Calculated properties

1. amorphous multicomponent oxide with In, Ga and Zn cations in a mole ratio of 2:1:1, O atom (bonded to 2 In and 1 Zn; 3.26 Å from the defect) at an O vacancy holding two H (charge 0; as two H on metals; the missing O was bonded to 4 In; nearest metals In at 1.9 Å, In at 2.4 Å, In at 2.6 Å, In at 3.5 Å and In at 3.6 Å): LAK on r2SCAN geometries (remark: such values missed their lab check; a learned potential made the glass; includes a lasting rearrangement of the glass) ¹⁷O QCC (C_Q) -3.72 MHz
2. low-density non-crystalline InGaZnO4 (mass density 4.75 g/cm³), O atom (bonded to 1 In, 1 Ga and 1 Zn at 1.86 to 2.05 Å), defect-free, quenched sample 5: HSE06 on r2SCAN geometries (remark: such values missed their lab check; a learned potential made the glass) ¹⁷O QCC (C_Q) 5.74 MHz
3. amorphous multicomponent oxide with In, Ga and Zn cations in a mole ratio of 2:1:2, O atom (bonded to 2 In and 2 Zn; 2.77 Å from the defect) at interstitial H (charge -1; as H on metal; nearest metals Zn at 1.8 Å, In at 1.9 Å, Zn at 2.4 Å, In at 3.3 Å and Zn at 3.4 Å): LAK on r2SCAN geometries (remark: such values missed their lab check; a learned potential made the glass; usually not the lowest form at this charge) ¹⁷O QCC (C_Q) -1.89 MHz
4. amorphous In-Ga-Zn oxide (In:Ga:Zn = 1:3:2), O atom (bonded to 1 In and 2 Ga; 3.49 Å from the defect) at an O vacancy holding two H (charge +2; as one H on metal and a hydroxyl; the missing O was bonded to 1 Ga and 3 Zn; nearest metals Ga at 1.7 Å, Zn at 2.1 Å, Zn at 2.2 Å, Zn at 2.7 Å and Ga at 3.0 Å): r²SCAN (remark: such values missed their lab check; a learned potential made the glass; includes a lasting rearrangement of the glass) ¹⁷O QCC (C_Q) 4.05 MHz, η (EFG) 0.59